First-principles data

ωB97M-V/C-PCM//B3LYP-D4 gives the reaction of the OH⁻ anion with TaO(OH)2–OTaO(OH)2 (model compound for Ta2O5) that cleaves the Ta–O linkage in water (3 further explicit waters, etchant at 1 mol/L, hydrolysis) (remark: this method missed its lab check; the metal has fewer neighbors than in many solids, so may react far more easily than its film; the metal may hold too few waters; ωB97M-V's barriers on metals are below measured ones; forms with a further bridge, which can be much lower, were left out) a largest free energy barrier at 25 °C measured from the reactants or any preceding minimum of 56.1 kJ mol⁻¹ and a log10 of the pseudo-first-order Eyring rate constant per bond in s⁻¹ at 25 °C and 1 mol/L etchant of 3.0.
r²SCAN gives grain boundary diffusion of Si along the Σ5 (210)[001] symmetric tilt grain boundary in fcc Al (remark: this method missed its lab check) a solute segregation energy from the preferred site in bulk aluminum (negative for binding) of -0.34 eV.
DD-PBE0 on HSE06 geometries gives a silver atom occupying a gallium lattice site in wurtzite gallium nitride (charge 0, spin 1, about Cs symmetry, nucleus: Ga with 4 N at 1.93 to 1.95 Å, 1.93 Å from the atom with the most spin, mean of 2 alike) a ⁶⁹Ga quadrupolar coupling constant CQ of 6.17 MHz and a site spin magnetisation (Voronoi-cell integration) of -0.002 electrons.
HSE06-D3(BJ)//r2SCAN+rVV10 predicts that the reaction Bi (adatom) + As (top layer) → Bi (top layer) + As (adatom) (incorporation of an adatom) on clean Si(001)-2×1 terminated by a monolayer of As (2.36 nm² cell) (remark: not checked against measurements) has an incorporation energy ΔE (exothermic negative) of 0.56 eV.
transition-state theory on RPBE//r2SCAN+rVV10 gives the etch step FNO(g) → F (held as an anion, near the surface but with no covalent bond to it) + NO (near the surface, with no covalent bond to it), with none of the surface's bonds parted, where the NO is held as a cation (the first reaction of FNO near the Si-Si back bond of (*Si)2(*SiCl)SiCl) on Si(100)(2×1) with two Cl atoms per dimer (one on each Si) (1.18 nm² cell) (remark: r2SCAN+rVV10 missed its lab check on barriers; a lower path may exist; another bond may react more easily; the saddle may be that of another motion) a log₁₀ of the barrier-crossing rate (s⁻¹ per free site) from the gas phase at 25 °C and 1 Torr of -9.6, a log₁₀ of the barrier-crossing rate (s⁻¹ per free site) from the gas phase at 250 °C and 1 Torr of -4.7 and a log₁₀ of the barrier-crossing rate (s⁻¹ per free site) from the gas phase at 600 °C and 1 Torr of -1.9.
G0W0@ωB97X-D3(BJ)//ωB97X-D3(BJ) gives gaseous Ir(EtCp) (name: (ethylcyclopentadienyl)iridium) (remark: not checked against measurements) an IE of occupied level 19, numbered from the top with degenerate levels merged of 15.4 eV, an IE of occupied level 20, numbered from the top with degenerate levels merged of 16.8 eV, an IE of occupied level 21, numbered from the top with degenerate levels merged of 17.8 eV, an IE of occupied level 22, numbered from the top with degenerate levels merged of 18.0 eV, an IE of occupied level 23, numbered from the top with degenerate levels merged of 20.4 eV and an IE of occupied level 24, numbered from the top with degenerate levels merged of 22.5 eV.
RPBE//rev-vdW-DF2 predicts that H2O(ads) on Ir(211) precovered with cyclopentadienyl (Cp) groups at 1.6 per nm² (1.82 nm² cell) (remark: the same calculation in rev-vdW-DF2 missed its lab check on clean surfaces; the clean surface's cell may differ in width) has a weakening of adsorption relative to the clean surface (positive if weaker) of 0.12 eV.
RPBE//rev-vdW-DF2 predicts that the reaction Al(CH3)3* → Al(CH3)2* + CH3* on Al-terminated Al3Ti(110) precovered with 3.6 CH3CH(CH3)O per nm² (1.4 nm² cell) (remark: the layer rearranges into a higher form than its reference, and a lower one may exist; an adsorbed state may be short-lived; the saddle has no imaginary mode on a rigid slab) has a reverse activation barrier from the separately adsorbed products of 1.16 eV.
optB88-vdW//rev-vdW-DF2 predicts that MoF6 on Si-terminated tetragonal MoSi2(112) in the presence of preadsorbed hydrogen (7.3 × 10¹⁴ atoms/cm²) (1.24 nm² cell) (remark: the same calculation in rev-vdW-DF2 missed its lab check on clean surfaces; the layer rearranges into a higher form than its reference, and a lower one may exist; a ligand has nearly left the adsorbed molecule) has an adsorption energy ΔE_ads (exothermic negative) of -2.18 eV and a weakening of adsorption relative to the clean surface (positive if weaker) of 0.51 eV.
RPBE predicts that a single In adatom on bare CoSi2(111), ending in a Si-Co-Si trilayer (unreacted with the surface) (remark: the same calculation in r2SCAN+rVV10 missed its lab check) has a binding energy relative to the free atom (positive = bound) of 2.67 eV.
PBEsol on HSE06 geometries gives the zirconium-zirconium pair (Zr_Si–Zr_Si) in α-quartz silica (charge -1, spin 1/2, about C1 symmetry, nucleus: O with 2 Zr at 1.93 to 1.98 Å, 1.98 Å from the atom with the most spin) (remark: a lower, rearranged state exists; the sign means little, as η is near 1) an oxygen-17 quadrupole coupling constant (QCC) of -1.34 MHz.
DD-PBE0 on HSE06 geometries predicts that a niobium atom occupying a silicon lattice site in 4H-silicon carbide (4H polytype, charge -1, spin 1, on the quasi-cubic site of Si, about C3v symmetry, nucleus: Si with 4 C at 1.85 to 1.91 Å, 3.3 Å from the atom with the most spin, mean of 3 alike) has a site spin magnetisation (Voronoi-cell integration) of 0.019 electrons.
r2SCAN+rVV10//rev-vdW-DF2 gives NH3 adsorbed on (10-15)-oriented Ru precovered with ethylbenzene at 1.8 × 10¹⁴ molecules/cm² (1.69 nm² cell, PhEt: ethylbenzene) (remark: the same calculation in rev-vdW-DF2 missed its lab check on clean surfaces) an adsorption energy ΔE_ads (exothermic negative) of -1.03 eV.
HSE06 on r2SCAN geometries gives a Ga atom (neighbours O at 1.86, 1.92, 2.11 and 2.25 Å; H at 1.53 Å; nearest metal Ga at 2.85 Å; 1.53 Å from the defect) at an O vacancy holding two H (charge 0; as two H on metals; the missing O was bonded to 2 In and 1 Ga; nearest metals Ga at 1.9 Å, Ga at 2.7 Å, In at 2.9 Å, Ga at 3.2 Å and In at 3.3 Å) in amorphous ternary oxide containing indium and gallium in a mole ratio of 1 to 2 (remark: such values missed their lab check; a learned potential made the glass) a ⁷¹Ga quadrupolar coupling constant C_Q of -44.0 MHz and an electric-field-gradient (EFG) asymmetry η of 0.50.
ωB97M-V//r2SCAN+rVV10 gives the reaction Sn(OH)2* + 2 F* → Sn vacancy + SnF2(OH)2(g) at a top Sn atom (originally bonded to 6 F) on (001) SnF4 (1.65 nm² cell) (remark: not checked against measurements) an energy change on desorption of the etch product of 4.89 eV.
RPBE//rev-vdW-DF2 predicts that atomic I adsorbed on Ru/Si-terminated CsCl-type RuSi(110) precovered with 3.1 PF3 per nm² (0.97 nm² cell) (remark: the same calculation in rev-vdW-DF2 missed its lab check on clean surfaces) has an adsorption energy ΔE_ads (exothermic negative) of -1.87 eV and a weakening of adsorption relative to the clean surface (positive if weaker) of 0.24 eV.
HSE06 on r2SCAN geometries predicts that an O atom (bonded to 3 Ga; 2.64 Å from the defect) at an O vacancy (charge +2; the missing O was bonded to 2 Ga and 1 Zn; nearest metals Zn at 1.9 Å, Ga at 2.5 Å, Ga at 2.8 Å, Ga at 2.8 Å and Ga at 3.2 Å) in amorphous ternary oxide containing gallium and zinc in a mole ratio of 2 to 1 (remark: such values missed their lab check; a learned potential made the glass) has a C_Q(¹⁷O) of 6.86 MHz.
ωB97X-D3(BJ) gives the transition state of the gas-phase reaction Mo(MeCp)(CO)(NO) + Si(OH)(CH3)(OSiH3)2 → MoH(OSi(CH3)(OSiH3)2)(MeCp)(CO)(NO) (singlet path; second reactant: a molecular model of a silanol beside a methyl; surface modeled: a low-k organosilicate) a breaking H–O bond length of 1.37 Å, a MBO(H–O) for the breaking bond of 0.27, a distance between the Mo and H atoms of the bond being made of 1.75 Å, a MBO of the forming Mo–H bond of 0.46, a distance between the Mo and O atoms of the bond being made of 2.15 Å and a MBO of the forming Mo–O bond of 0.46.
r2SCAN-D4/SMD//B3LYP-D4 predicts that the aqueous-phase reaction between OH⁻ and SiH3–OSiH3 (hydrogen silsesquioxane cluster model) that breaks the Si–O bond (3 further explicit waters, etchant at 1 mol/L, associative path) (remark: this method missed its lab check; the change with temperature is unreliable) has a log10 of the pseudo-first-order Eyring rate constant per bond in s⁻¹ at 80 °C and 1 mol/L etchant of 7.2.
TASK gives a Ge vacancy near the interface of HfO2 on Ge(001) (1.8 Å into the Ge from interface 1, the upper (001) face of Ge against HfO2, at a site bonded to 4 Ge) (remark: one site in one model; a metastable level in HSE06; includes a wider rearrangement of the stack; not converged with the cell's size; the same calculation in HSE06 missed its lab check) a defect level (0/-1) above EV of germanium of 0.02 eV and a defect level (-1/-2) above EV of germanium of 0.31 eV.
GGA-PBEsol predicts that a 5-atom Mn cluster on the bare ZrN(100) surface (lowest form found, unreacted with the surface) (remark: the same calculation in r2SCAN+rVV10 missed its lab check) has an Eb/n relative to isolated adatoms (positive = attractive) of 1.00 eV, a ΔE for detaching one adatom to infinite separation on the surface of 1.73 eV, an Eb/n relative to isolated gas-phase atoms (positive = bound) of 3.30 eV and a binding energy relative to separate adsorbed clusters of 3 and 2 atoms (positive if bound) of 2.21 eV.
HSE06 on r2SCAN geometries predicts that an In atom (bonded to 5 O; to 6 O without the defect; 3.56 Å from the defect) at an O vacancy holding two H (charge 0; as two H on metals; the missing O was bonded to 3 In; nearest metals In at 1.9 Å, In at 2.1 Å, In at 2.3 Å, In at 3.1 Å and Ga at 3.4 Å) in amorphous indium gallium zinc oxide with an atomic ratio of In:Ga:Zn = 2:1:1 (remark: such values missed their lab check, which had only other elements; a learned potential made the glass; the sign means little, as η is near 1) has a C_Q(¹¹⁵In) of 149 MHz.
LAK with a full core hole on r2SCAN geometries predicts that an O atom (neighbours Ga at 1.88 Å (which has 5 O), Zn at 1.93 Å (4 O), In at 2.13 Å (5 O); 1.88 Å from the defect) at an O vacancy (charge +2; the missing O was bonded to 2 In and 1 Zn; nearest metals Zn at 2.2 Å, In at 2.3 Å, In at 2.9 Å, Ga at 3.0 Å and In at 3.6 Å) in amorphous In-Ga-Zn oxide (In:Ga:Zn = 10:1:1) (1 eV broadening, energy scale calibrated to ZnO's measured peak) (remark: such values missed their lab check; a learned potential made the glass) has an O K-edge XANES peak energy (peak 5 of 5) of 547.3 eV.
r2SCAN+rVV10//rev-vdW-DF2 gives the reaction of surface-bound HfBr4 with one hydrogen adatom to yield HfBr3 and HBr, both adsorbed, on the Si-terminated (210) face of HfSi (b axis shortest, a axis longest) (remark: the same calculation in rev-vdW-DF2 missed its lab check; the saddle is only one stage's, and another may be higher; DFT didn't follow the whole path) an ETS − EIS, with the reactants adsorbed separately as the initial state of 2.05 eV.